Computed values

We ran r2SCAN+U on monoclinic F₅NiZn in P2₁/c, #14 and found that its m_e* (DOS) is 4.3 m_e, its CB effective density of states at room temperature is 2.3e+20 per cm³, its E(next same-spin CB) − E(lowest CB) is 0.14 eV, its effective hole mass is 11 m_e, its m*_DOS,h is 10 m_e and its effective density of states in the valence band at room temperature is 8.4e+20 per cm³.
We ran r2SCAN+rVV10 on triclinic C₇H₁₅N₃O₆ in P1, #1 and found that its m_e* (DOS) is 10 m_e, its CB effective density of states at room temperature is 8.3e+20 per cm³, its ΔE to next CB is 0.29 eV, its effective hole mass is 5.4 m_e, its m*_DOS,h is 8.2 m_e and its effective density of states in the valence band at room temperature is 5.8e+20 per cm³.
When monoclinic As₂CdCsIn in C2/m, #12 is calculated with r2SCAN+rVV10, the m_e* (DOS) is 0.16 m_e, the CB effective density of states at room temperature is 1.5e+18 per cm³, the ΔE to next CB is 0.84 eV, the effective hole mass is 0.66 m_e, the m*_DOS,h is 1.6 m_e and the effective density of states in the valence band at room temperature is 5.3e+19 per cm³.
When triclinic BiO₃Zn in P-1, #2 is calculated with r²SCAN, the m_e* (DOS) is 2.4 m_e, the CB effective density of states at room temperature is 9.6e+19 per cm³, the ΔE to next CB is 0.29 eV, the effective hole mass is 2.3 m_e, the m*_DOS,h is 3.3 m_e and the effective density of states in the valence band at room temperature is 1.5e+20 per cm³.
We ran r²SCAN on cubic F₃InMg in Pm-3m, #221 and found that its m_e* (DOS) is 1.0 m_e, its CB effective density of states at room temperature is 2.6e+19 per cm³, its ΔE to next CB is 3.56 eV, its effective hole mass is 1.5 m_e, its m*_DOS,h is 3.5 m_e and its effective density of states in the valence band at room temperature is 1.7e+20 per cm³.
When Ba2TaO3N in Immm is calculated with r²SCAN, the m_e* (DOS) is 1.1 m_e, the CB effective density of states at room temperature is 2.9e+19 per cm³, the ΔE to next CB is 0.98 eV, the effective hole mass is 0.41 m_e, the m*_DOS,h is 1.4 m_e and the effective density of states in the valence band at room temperature is 4e+19 per cm³.
When hexagonal CeH₂LaSe₂ in P-6m2, #187 is calculated with r²SCAN, the m_e* (DOS) is 0.98 m_e, the CB effective density of states at room temperature is 2.4e+19 per cm³, the E(next same-spin CB) − E(lowest CB) is 0.08 eV, the m*_DOS,h is 22 m_e, the effective density of states in the valence band at room temperature is 2.7e+21 per cm³ and the energy offset ΔE to the next same-spin valence band is 0.00 eV.
When Fr2CeAg2Te4 in C2/m is calculated with r2SCAN+rVV10, the m_e* (DOS) is 24 m_e, the CB effective density of states at room temperature is 2.9e+21 per cm³, the ΔE to next CB is 0.01 eV, the effective hole mass is 1.1 m_e, the m*_DOS,h is 2.9 m_e and the effective density of states in the valence band at room temperature is 1.3e+20 per cm³.
We ran r2SCAN+U on Zn2WO4 in C2/c and found that its m_e* (DOS) is 1.8 m_e, its CB effective density of states at room temperature is 5.8e+19 per cm³, its ΔE to next CB is 0.10 eV, its effective hole mass is 0.59 m_e, its m*_DOS,h is 0.99 m_e and its effective density of states in the valence band at room temperature is 2.5e+19 per cm³.
When monoclinic Br₅MgMnRb in C2/c, #15 is calculated with r2SCAN+U+rVV10, the m_e* (DOS) is 0.53 m_e, the CB effective density of states at room temperature is 9.6e+18 per cm³, the E(next same-spin CB) − E(lowest CB) is 0.21 eV, the effective hole mass is 8.6 m_e, the m*_DOS,h is 7.0 m_e and the effective density of states in the valence band at room temperature is 4.7e+20 per cm³.
When NaCaAlSi2O7 in Cmm2 is calculated with r²SCAN, the m_e* (DOS) is 0.48 m_e, the CB effective density of states at room temperature is 8.3e+18 per cm³, the ΔE to next CB is 1.77 eV, the effective hole mass is 6.2 m_e, the m*_DOS,h is 9.1 m_e and the effective density of states in the valence band at room temperature is 6.9e+20 per cm³.
We ran r²SCAN on triclinic Li₈NbO₆ in P-1, #2 and found that its m_e* (DOS) is 7.4 m_e, its CB effective density of states at room temperature is 5e+20 per cm³, its E(next same-spin CB) − E(lowest CB) is 0.17 eV, its effective hole mass is 16 m_e, its m*_DOS,h is 12 m_e and its effective density of states in the valence band at room temperature is 1e+21 per cm³.
When monoclinic Ca₂O₆RuY in P2₁/c, #14 is calculated with r²SCAN, the m_e* (DOS) is 2.2 m_e, the CB effective density of states at room temperature is 8.5e+19 per cm³, the E(next same-spin CB) − E(lowest CB) is 0.24 eV, the effective hole mass is 4.1 m_e, the m*_DOS,h is 4.0 m_e and the effective density of states in the valence band at room temperature is 2e+20 per cm³.
When Mn2Ga2S5 in P-3m1 is calculated with r2SCAN+rVV10, the m_e* (DOS) is 0.28 m_e, the CB effective density of states at room temperature is 3.7e+18 per cm³, the E(next same-spin CB) − E(lowest CB) is 0.27 eV, the effective hole mass is 1.0 m_e, the m*_DOS,h is 1.8 m_e and the effective density of states in the valence band at room temperature is 6.3e+19 per cm³.
When trigonal Bi₂Mg₂Sr in P-3m1, #164 is calculated with r2SCAN+rVV10, the m_e* (DOS) is 0.28 m_e, the CB effective density of states at room temperature is 3.7e+18 per cm³, the ΔE to next CB is 0.30 eV, the effective hole mass is 0.44 m_e, the m*_DOS,h is 0.96 m_e and the effective density of states in the valence band at room temperature is 2.3e+19 per cm³.
When hexagonal Ca₂La₃O₁₃Si₃ in P6₃/m, #176 is calculated with r²SCAN, the m_e* (DOS) is 4.9 m_e, the CB effective density of states at room temperature is 2.8e+20 per cm³, the E(next same-spin CB) − E(lowest CB) is 0.45 eV, the effective hole mass is 5.9 m_e, the m*_DOS,h is 7.8 m_e and the effective density of states in the valence band at room temperature is 5.5e+20 per cm³.